DFT results

Q: What does LDA give for hexagonal GaP?
A: The heat of formation is -0.4 eV/atom.
Experimentally, GaP (cubic, F-43m) has a formation enthalpy of -102 kJ/mol.

Task: estimate the PBEsol result for tetragonal Ba$_{2}$LaVO$_{6}$ (I4/m).
Answer: heat of formation -2.9 eV/atom

Q: What does PBE give for tetragonal La$_{2}$PtO$_{4}$ (I4/mmm) (remark: doubtful: it includes the strain energy of another functional's geometry)?
A: The heat of formation is -2.3 eV/atom.

Q: What does optB88-vdW give for monoclinic InAlS$_{3}$ (Cm) (remark: doubtful: it includes the strain energy of another functional's geometry)?
A: The heat of formation is -0.9 eV/atom.

Task: estimate the PBEsol result for tetragonal Pb$_{2}$NbTaO$_{6}$ (P4/mmm).
Answer: heat of formation -2.1 eV/atom

Task: estimate the vdW-DF2 result for CaHfCu10 (P6/mmm) (remark: doubtful: it includes the strain energy of another functional's geometry).
Answer: heat of formation 0.0 eV/atom

Q: What does MACE-MPA-0 (machine-learned potential) give for hexagonal InGaO$_{3}$ (P6$_{3}$/mmc)?
A: The heat of formation is -1.9 eV/atom.

Task: estimate the PBE result for monoclinic Ta$_{3}$Ru$_{3}$P$_{2}$ (Pm) (remark: doubtful: it includes the strain energy of another functional's geometry).
Answer: heat of formation -0.3 eV/atom

Task: estimate the PBE result for trigonal SnPtS$_{4}$ (P3m1) (remark: doubtful: it includes the strain energy of another functional's geometry).
Answer: heat of formation -0.3 eV/atom

Task: estimate the rVV10 result for trigonal SnSi$_{2}$C$_{3}$ (P3m1) (remark: doubtful: it includes the strain energy of another functional's geometry).
Answer: heat of formation 0.3 eV/atom

Task: estimate the PBE result for Ta3VO10 (Pmm2).
Answer: heat of formation -2.6 eV/atom

Q: What does r²SCAN give for monoclinic WSi$_{3}$O$_{8}$ (C2) (remark: doubtful: it includes the strain energy of another functional's geometry)?
A: The heat of formation is -2.6 eV/atom.

Task: estimate the PBE+U result for orthorhombic TmGdMnB$_{2}$ (Pnma).
Answer: heat of formation -0.1 eV/atom

Task: estimate the PBE result for tetragonal HfVO$_{4}$ (I$\bar{4}$m2).
Answer: heat of formation -2.9 eV/atom

Q: What does PBEsol give for cubic Rb$_{2}$WHgF$_{6}$ (Fm$\bar{3}$m)?
A: The heat of formation is -2.2 eV/atom.

Task: estimate the PET-OMAD-S (machine-learned potential) result for trigonal HfNb$_{2}$Mo$_{3}$N$_{6}$ (P3m1).
Answer: heat of formation -0.9 eV/atom

Task: estimate the PET-MAD-S 1.6 (machine-learned potential) result for monoclinic SnReS$_{2}$Se$_{2}$ (P2/m) (remark: doubtful: it includes the strain energy of another functional's geometry).
Answer: heat of formation -0.3 eV/atom

Task: estimate the PBE result for trigonal Ti$_{2}$TaWCo$_{8}$ (P3m1).
Answer: heat of formation -0.2 eV/atom

Task: estimate the vdW-DF-C09 result for monoclinic Hf$_{2}$ZrSnTe$_{8}$ (P2/m).
Answer: heat of formation -0.6 eV/atom

Task: estimate the LDA result for orthorhombic PbTiO$_{2}$Te (Pmm2) (remark: doubtful: it includes the strain energy of another functional's geometry).
Answer: heat of formation -1.6 eV/atom

Task: estimate the LDA result for orthorhombic CoNi$_{3}$Ge$_{2}$Si$_{2}$ (Pmm2) (remark: doubtful: it includes the strain energy of another functional's geometry).
Answer: heat of formation -0.3 eV/atom

Task: estimate the PBEsol result for monoclinic ordered Ga$_{0.75}$Al$_{0.25}$As (Cm) (46% unlike-species pairs, Cm ordering).
Answer: heat of formation -0.3 eV/atom

Q: What does LDA give for rhombohedral Al$_{4}$TeSe$_{2}$S (R3m) (remark: doubtful: it includes the strain energy of another functional's geometry)?
A: The heat of formation is -0.6 eV/atom.

Task: estimate the PBE+U result for orthorhombic Ba$_{2}$LaFe$_{3}$O$_{7}$ (Fmmm).
Answer: heat of formation -2.5 eV/atom

Q: What does LDA give for hexagonal NbVMo$_{2}$S$_{8}$ (P$\bar{6}$m2) (remark: doubtful: it includes the strain energy of another functional's geometry)?
A: The heat of formation is -1.1 eV/atom.

Q: What does PBE+D3 give for rhombohedral In$_{2}$AsAl$_{2}$N$_{5}$ (R3m) (remark: doubtful: it includes the strain energy of another functional's geometry)?
A: The heat of formation is -0.2 eV/atom.

Q: What does revPBE give for Sn8SSe7 (Pm) (remark: doubtful: it includes the strain energy of another functional's geometry)?
A: The heat of formation is -0.4 eV/atom.

Task: estimate the PBE result for tetragonal LuO$_{2}$ (P4/nmm) (remark: doubtful: it includes the strain energy of another functional's geometry).
Answer: heat of formation -2.6 eV/atom

Task: estimate the PBE result for Ta2V3Ge (P63/mmc).
Answer: heat of formation -0.2 eV/atom

Task: estimate the PBE result for orthorhombic BaSrTi$_{2}$O$_{6}$ (Imm2).
Answer: heat of formation -3.1 eV/atom

Task: estimate the PBE result for rhombohedral PbLaFe$_{2}$O$_{6}$ (R32) (remark: doubtful: it includes the strain energy of another functional's geometry).
Answer: heat of formation -1.8 eV/atom

Task: estimate the PET-MAD-S 1.6 (machine-learned potential) result for orthorhombic Mg$_{4}$H$_{7}$F (Amm2).
Answer: heat of formation -0.7 eV/atom